Computed values

DFT (r2SCAN) gives Ag3As2O7 (P21/c) a density of 5.57 g/cm³, an energy above competing phases of 42 meV/atom, a cohesive energy of 3.69 eV/atom and a states at Fermi level of 0.22 per eV per atom.